Computed values

At the PBE+U level, the sodium nickel oxide Na₁₄Ni₂O₉ (space group P3̄) shows a formation energy of -1.4 eV/atom.
According to MS2, MnHgSeTe (space group P3m1) (remark: not the ground state; doubtful: it includes the strain energy of another functional's geometry) has a formation energy of -0.2 eV/atom.
At the MACE-MPA-0+D3(BJ) (machine-learned potential) level, LuAgOSe (space group I4₁md) shows a formation energy of -1.6 eV/atom.
At the DFT-PBEsol level, the Ti-Nb-Ga compound Ti₃Nb₃Ga₂ (space group Pmm2) shows a formation energy of -0.3 eV/atom.
According to MACE-MPA-0+D3(BJ) (machine-learned potential), the lanthanum niobium oxide La₃NbO₇ (space group Cmcm) has a formation energy of -3.5 eV/atom.
At the DFT-PBE level, W₃MoS₄Te₄ (space group Pm) (remark: doubtful: it includes the strain energy of another functional's geometry) shows a formation energy of -0.4 eV/atom.
At the DFT (r2SCAN) level, TaNbP2 (space group P-6m2) shows a formation energy of -1.1 eV/atom.
According to RPBE, Tl₂CS (space group R3̄m) (remark: doubtful: it includes the strain energy of another functional's geometry) has a formation energy of 1.0 eV/atom.
At the RPBE level, Mg₃Zn₃SSe₅ (space group P3m1) shows a formation energy of -1.0 eV/atom.
According to revPBE, HfZrO4 (space group P21/c) (remark: doubtful: it includes the strain energy of another functional's geometry) has a formation energy of -3.2 eV/atom.
According to DFT (r2SCAN), the cadmium mercury beryllium sulfide CdHgBe₂S₄ (space group P3m1) has a formation energy of -0.7 eV/atom.
According to DFT-PBE, Pb2Sb2O7 (space group Fd-3m) has a formation energy of -1.3 eV/atom.
According to DFT (LDA), PdNiGeSi (space group P4mm) (remark: doubtful: it includes the strain energy of another functional's geometry) has a formation energy of -0.4 eV/atom.
At the MACE-MPA-0 (machine-learned potential) level, Pt₆GeSi₂ (space group P31m) shows a formation energy of -0.5 eV/atom.
According to SevenNet-0 (machine-learned potential), K₂AgF₄ (potassium tetrafluoroargentate(II)) (space group Cmmm) has a formation energy of -2.0 eV/atom.
According to DFT-PBE, the magnesium zinc sulfide MgZn₂S₃ (space group Pmn2₁) (remark: doubtful: it includes the strain energy of another functional's geometry) has a formation energy of -1.0 eV/atom.
According to r2SCAN+SOC, HfTa (space group Cmmm) has a formation energy of 0.2 eV/atom.
According to DFT-PBEsol, Ti₄Cr₄CN₇ (space group Amm2) has a formation energy of -1.1 eV/atom.
According to DFT-PBEsol, the hafnium zirconium titanium oxide HfZr₂TiO₈ (space group Amm2) has a formation energy of -3.4 eV/atom.
According to PET-OMat-S (machine-learned potential), GeSi5 (space group C2/m) has a formation energy of 0.0 eV/atom.
At the DFT-PBE level, the Hg-Bi compound Hg₃Bi₂ (space group Pn3̄m) (remark: doubtful: it includes the strain energy of another functional's geometry) shows a formation energy of 0.2 eV/atom.
As measured, Rb2O2 (Immm) has a formation enthalpy of -472 kJ/mol (298 K). At the DFT (r2SCAN) level, the rubidium oxide RbO (space group Fm3̄m) (remark: doubtful) shows a formation energy of -0.4 eV/atom.
At the DFT (r2SCAN) level, TaWGe₂Si₂ (space group Amm2) shows a formation energy of -0.1 eV/atom.
According to DFT (LDA), SbNbBi₂I₂ (space group P6̄m2) has a formation energy of 0.0 eV/atom.